DFT (PBE) predicts that Ni2Pt2GeSi3 [Pm] has a mean distance d$_{avg}$ of the 10 nearest atoms from the Ni site of 2.567 Å.

DFT (PBEsol) predicts that Ni4GeSi3 [P21/m] has a mean distance d$_{avg}$ of the 10 nearest atoms from the Ni site of 2.484 Å.